| compound | system | functional | remark | result |
|---|---|---|---|---|
| defect complex of an oxygen vacancy and an added chlorine atom near the a-HfO2/a-InGa3Zn2O8 heterointerface | distance from interface 1 into the amorphous HfO2: 0.2 Å | r²SCAN | one site in one model; includes a wider rearrangement of the stack; a lower structure may be missing; not checked against measurements | binding energy (positive if bound) relative to a free Cl atom (Fermi level at the VBM of amorphous InGa3Zn2O8) 0.53 eV; binding energy (positive if bound) relative to a free Cl atom (Fermi level at mid-gap of amorphous InGa3Zn2O8) 1.38 eV; binding energy (positive if bound) relative to a free Cl atom (Fermi level at the CBM of amorphous InGa3Zn2O8) 2.24 eV |
| O vacancy with one extra Cl atom near the interface between (001)-oriented bixbyite In2O3 and an amorphous Al2O3 overlayer | distance from interface 1 into the amorphous Al2O3: 0.1 Å | r²SCAN | one site in one model; a nearby site is lower; a lower state of another sort isn't counted; a lower structure may be missing; not checked against measurements | binding energy (positive if bound) relative to a free Cl atom (Fermi level at the VBM of bixbyite In2O3) 0.36 eV; binding energy (positive if bound) relative to a free Cl atom (Fermi level at mid-gap of bixbyite In2O3) 1.20 eV; binding energy (positive if bound) relative to a free Cl atom (Fermi level at the CBM of bixbyite In2O3) 2.03 eV |
| defect complex of an oxygen vacancy and an added chlorine atom near the a-Al2O3/a-InGaZnO4 heterointerface | distance from interface 1 into the amorphous InGaZnO4: 1.5 Å | HSE06 | one site in one model; a nearby site is lower; a lower state of another sort isn't counted; a lower structure may be missing; not checked against measurements | binding energy (positive if bound) relative to a free Cl atom (Fermi level at the VBM of amorphous InGaZnO4) 0.88 eV; binding energy (positive if bound) relative to a free Cl atom (Fermi level at mid-gap of amorphous InGaZnO4) 2.19 eV; binding energy (positive if bound) relative to a free Cl atom (Fermi level at the CBM of amorphous InGaZnO4) 3.50 eV |
| a Ga dangling bond (backed by two As and one O) with added Cl near the interface of Al2O3 on cation-terminated In0.5Ga0.5As(001) | 0.4 Å into the In0.5Ga0.5As from interface 1, the upper cation-terminated (001) face of In0.5Ga0.5As against Al2O3 | HSE06 | one site in one model; the site was built around H, so may be tight; a lower structure may be missing; not checked against measurements | binding energy (positive if bound) relative to a free Cl atom (charge 0 before and after) 3.90 eV; binding energy (positive if bound) relative to a free Cl atom (Fermi level at the VBM of In0.5Ga0.5As) 3.06 eV; binding energy (positive if bound) relative to a free Cl atom (Fermi level at mid-gap of In0.5Ga0.5As) 3.32 eV; binding energy (positive if bound) relative to a free Cl atom (Fermi level at the CBM of In0.5Ga0.5As) 3.58 eV |
| a Ga dangling bond (backed by three N) with added Cl near the interface of SiO2 on the polar faces of GaN | 0.7 Å into the GaN from interface 1, the Ga face, (0001), of GaN against SiO2 | HSE06 | one site in one model; the site was built around H, so may be tight; a lower structure may be missing; the passivant also bonds to other atoms; not checked against measurements | binding energy (positive if bound) relative to a free Cl atom (charge +1 before and after) 0.72 eV; binding energy (positive if bound) relative to a free Cl atom (charge 0 before and after) 3.63 eV; binding energy (positive if bound) relative to a free Cl atom (Fermi level at mid-gap of GaN) 2.24 eV; binding energy (positive if bound) relative to a free Cl atom (Fermi level at the CBM of GaN) 3.63 eV |
| model 2 of the a-SiO2/a-InGaZnO4 interface with a nearby O vacancy and added Cl | distance from interface 1 into the amorphous SiO2: 0.4 Å | HSE06 | one site in one model; includes a wider rearrangement of the stack; not checked against measurements | binding energy (positive if bound) relative to a free Cl atom (charge +1 before and after) 4.39 eV; binding energy (positive if bound) relative to a free Cl atom (Fermi level at the VBM of amorphous InGaZnO4) 2.68 eV; binding energy (positive if bound) relative to a free Cl atom (Fermi level at mid-gap of amorphous InGaZnO4) 3.99 eV; binding energy (positive if bound) relative to a free Cl atom (Fermi level at the CBM of amorphous InGaZnO4) 3.15 eV |
| Si dangling bond (backed by three N) with added Cl near the interface of SiO2 on Si3N4 | distance from interface 1 into the amorphous Si3N4: 2.0 Å | HISS | one site in one model; the site was built around H, so may be tight; a lower structure may be missing; not checked against measurements | binding energy (positive if bound) relative to a free Cl atom (charge 0 before and after) 4.55 eV; binding energy (positive if bound) relative to a free Cl atom (Fermi level at the VBM of amorphous Si3N4) 3.04 eV; binding energy (positive if bound) relative to a free Cl atom (Fermi level at mid-gap of amorphous Si3N4) 4.55 eV; binding energy (positive if bound) relative to a free Cl atom (Fermi level at the CBM of amorphous Si3N4) 2.70 eV |
| Si4O5N2/Si(001) | Si dangling bond (backed by three Si, a centre of the Pb family) with added Cl near the interface, 0.9 angstroms inside the silicon from interface 1 | HSE06 | one site in one model; the site was built around H, so may be tight; a lower structure may be missing; not checked against measurements | binding energy (positive if bound) relative to a free Cl atom (charge 0 before and after) 2.24 eV; binding energy (positive if bound) relative to a free Cl atom (Fermi level at the VBM of Si) 2.24 eV; binding energy (positive if bound) relative to a free Cl atom (Fermi level at mid-gap of Si) 2.24 eV; binding energy (positive if bound) relative to a free Cl atom (Fermi level at the CBM of Si) 2.19 eV |
| Si dangling bond (backed by three Si) with added Cl near the interface of nitrided SiO2 on Si(001) | 1.4 angstroms inside the silicon from interface 1 | r²SCAN | one site in one model; the site was built around H, so may be tight; a lower structure may be missing; not checked against measurements | binding energy (positive if bound) relative to a free Cl atom (charge 0 before and after) 3.88 eV; binding energy (positive if bound) relative to a free Cl atom (Fermi level at the VBM of Si) 3.88 eV; binding energy (positive if bound) relative to a free Cl atom (Fermi level at mid-gap of Si) 3.88 eV; binding energy (positive if bound) relative to a free Cl atom (Fermi level at the CBM of Si) 3.69 eV |
| Si dangling bond (backed by two Ge and one O) with added Cl near the interface of HfO2/SiO2 on Si0.75Ge0.25(001) strained to Si | d = 0.4 Å from interface 4 into Si0.75Ge0.25, lower Si0.75Ge0.25(001)/SiO2 interface | r²SCAN | one site in one model; the site was built around H, so may be tight; a lower structure may be missing; not checked against measurements | binding energy (positive if bound) relative to a free Cl atom (charge 0 before and after) 4.49 eV; binding energy (positive if bound) relative to a free Cl atom (Fermi level at the VBM of Si0.75Ge0.25) 4.49 eV; binding energy (positive if bound) relative to a free Cl atom (Fermi level at mid-gap of Si0.75Ge0.25) 4.49 eV; binding energy (positive if bound) relative to a free Cl atom (Fermi level at the CBM of Si0.75Ge0.25) 4.40 eV |
| defect complex of an oxygen vacancy and an added chlorine atom near the a-HfO2/a-In2O3 heterointerface | distance from interface 1 into the amorphous In2O3: 0.6 Å | HISS | one site in one model; not checked against measurements | binding energy (positive if bound) relative to a free Cl atom (charge +1 before and after) 3.47 eV; binding energy (positive if bound) relative to a free Cl atom (Fermi level at the CBM of amorphous In2O3) 2.95 eV |
| defect complex of an oxygen vacancy and an added chlorine atom near the a-Al2O3/a-InGa3Zn2O8 heterointerface | distance from interface 1 into the amorphous Al2O3: 0.7 Å | r²SCAN | one site in one model; not checked against measurements | binding energy (positive if bound) relative to a free Cl atom (charge +1 before and after) 4.38 eV |
| In dangling bond (backed by two As and one O) with added Cl near the interface of HfO2 on In-terminated InAs(001) | distance into InAs from interface 1: 0.2 Å (upper cation-terminated (001) face of InAs, HfO2 overlayer) | r²SCAN | one site in one model; the site was built around H, so may be tight; a lower structure may be missing; the passivant also bonds to other atoms; not checked against measurements | binding energy (positive if bound) relative to a free Cl atom (charge 0 before and after) 3.56 eV; binding energy (positive if bound) relative to a free Cl atom (Fermi level at the VBM of InAs) 2.84 eV; binding energy (positive if bound) relative to a free Cl atom (Fermi level at mid-gap of InAs) 2.84 eV; binding energy (positive if bound) relative to a free Cl atom (Fermi level at the CBM of InAs) 2.84 eV |